[r2SCAN+rVV10] AgTe5 in No. 63: mass density = 7.03 g/cc, signed distance to the hull of all other phases (positive above) = 22 meV/atom, cohesive energy per atom = 2.61 eV/atom, DOS at the Fermi level = 0.53 per eV per atom
[r2SCAN+U] V3BO6 in Pnma: mass density = 4.46 g/cc, signed distance to the hull of all other phases (positive above) = -3 meV/atom
[G0W0@r2SCAN (with r2SCAN's spin-orbit coupling added)] LaSb5O9 in Cm: theoretical spin-orbit-corrected G0W0 minimum direct gap = 3.98 eV, theoretical direct QP gap minus fundamental QP gap (G_0W_0, SOC included) = 0.41 eV
[r2SCAN] V5Mn4Os in No. 123: mean atomic volume = 13.3 Å³/atom
[r2SCAN] MnCo4Ga5 in No. 123: total magnetic moment per atom = 0.00 Bohr magnetons per atom
[r2SCAN+U] CaMnTi8(PO4)12 in R-3: bulk modulus B_0 = 88 GPa
[r2SCAN] L11 NiCu: modulus of elasticity in shear = 81 GPa, Young modulus = 213 GPa [observed: Cu0.5Ni0.5 (alloy, Fm-3m): Young's modulus = 200 GPa (film, homogeneous annealed foil, (111) texture, in-plane, microtensile test)]
[r2SCAN+rVV10] NaAgCdS2 in P2/m: bulk modulus B_0 = 44 GPa